According to r2SCAN, an O atom (bonded to 1 Ga and 2 Zn; 3.90 Å from the defect) at an O vacancy (charge +2; the missing O was bonded to 2 In and 1 Zn; nearest metals Zn at 2.1 Å, In at 2.2 Å, In at 2.4 Å, Ga at 3.1 Å and Ga at 3.4 Å) in amorphous InGaZnO4 (remark: not checked against measurements; a learned potential made the glass; without the cell's charged background, about 0.2 eV higher per unit of positive charge; with the core hole its sign may differ) has an initial-state O 1s core-level binding energy shift relative to the O average in the defect-free film of -0.44 eV and an initial-state ΔBE(O 1s) vs. the same atom without the defect of 0.11 eV.